* MnFe4Ga intermetallic (space group P-1), (001)-oriented surface: r²SCAN work function Φ 3.8 eV
* vanadium boride V5B6 (space group Cmmm), (111)-oriented surface: r²SCAN work function Φ 4.7 eV
* YAu3Ga2 intermetallic (space group Pnma), (211)-oriented surface: r²SCAN work function Φ 4.3 eV
* τ-MnAl (space group P4/mmm), (110) surface: r²SCAN work function Φ 4.6 eV
* Ir4CuGa3 (space group I4/mmm), (114) surface: r²SCAN work function Φ 5.1 eV
* Tm2NiSn6 (space group Cmmm), (151) surface, no spin: r2SCAN+rVV10 work function Φ 4.3 eV
* titanium tantalum carbide Ti5TaC6 (space group C2/m), (131)-oriented surface: r²SCAN work function Φ 4.2 eV
* Ni3P (space group I-4), (001) surface, no spin: r²SCAN work function Φ 5.0 eV
* hafnium cobalt germanide HfCoGe (space group Pnma), (101)-oriented surface: r²SCAN work function Φ 3.7 eV
* TbMg2 intermetallic (space group P6_3/mmc), (10-10)-oriented surface: r²SCAN work function Φ 3.4 eV
* Mn2Fe5Al intermetallic (space group P4/mmm), (111)-oriented surface: r²SCAN work function Φ 4.3 eV
* Sr2Zn3Sn6 (space group Cmcm), (151) surface: r²SCAN work function Φ 3.8 eV
* iron gallium silicide Fe5Ga2Si (space group C2/m), (010)-oriented surface: r²SCAN work function Φ 4.4 eV
* δ-FeAl3Si2(010) surface (space group Pbcn), no spin: GGA-PBEsol work function Φ 4.4 eV
* LaNiIn4 intermetallic (space group Cmcm), (112)-oriented surface, no spin: r²SCAN work function Φ 4.0 eV
* HfCu4Si2 (space group P42/mnm), (201) surface: r²SCAN work function Φ 4.6 eV
* lanthanum cobalt silicide La3CoSi2 (space group Pnma), (101)-oriented surface: r²SCAN work function Φ 2.5 eV
* Th3B2C3(11-1) surface (space group P2/m): r²SCAN work function Φ 2.6 eV
* Fe3C (space group P6322), (11-22) surface: r²SCAN work function Φ 4.3 eV
* Cr2(PO4)(P2O7) (space group Cc), (100)-oriented surface: r²SCAN work function Φ 6.9 eV
* La5Ag3 intermetallic (space group I4/mcm), (114)-oriented surface: r²SCAN work function Φ 2.9 eV
* silver antimonide Ag3Sb (space group Pmmn), (021)-oriented surface: r²SCAN work function Φ 4.5 eV
* CaNiIn2 intermetallic (space group Cmcm), (170)-oriented surface, no spin: r²SCAN work function Φ 3.3 eV
* Ti3Pd2 intermetallic (space group P4/mmm), (105)-oriented surface: r²SCAN work function Φ 4.0 eV